First-principles data

According to r²SCAN, the (131) surface of orthorhombic BaMnO$_2$Se in No. 63 (terminated by MnO over O) has an out-of-plane displacement of outer oxygen atoms (positive away from the slab centre) of -0.34 Å and an out-of-plane displacement of outer manganese atoms (positive away from the slab centre) of -0.68 Å.
According to r²SCAN, the (010) surface of orthorhombic Tm$_2$Pt in No. 62 (terminated by Tm$_2$Pt over Tm$_2$Pt) has an out-of-plane displacement of outer platinum atoms (positive away from the slab centre) of -0.45 Å.
At the r²SCAN level, the (001) surface of tetragonal KRh$_2$P$_2$ in No. 139 (terminated by half a plane of K over P) shows an out-of-plane displacement of outer potassium atoms (positive away from the slab centre) of -0.34 Å.
According to r²SCAN, the (71$\bar{1}$) surface of monoclinic Al$_4$TiO$_8$ in No. 12 (terminated by Al$_4$TiO$_8$ over Al$_4$TiO$_8$) has an out-of-plane displacement of outer titanium atoms (positive away from the slab centre) of -0.24 Å.